First-principles data

orthorhombic intermetallic Sr3Tl5(111) surface [Cmcm, No. 63], outermost layer Sr, subsurface Sr and 2 Tl | DFT-r2SCAN | direction-averaged surface stress (tensile positive): 0.8 N/m